Computed values

Crystal & Space group & Functional & Result \\
\hline
In$_8$Mg & I4/mmm & DFT (r2SCAN) & cell volume per atom 25.5 Å³/atom \\
Hf2S & P63/mmc & hybrid DFT (HSE06) & D(E) averaged from about 0.4 eV below to about 0.4 eV above E$_F$ 0.361 states/eV per atom \\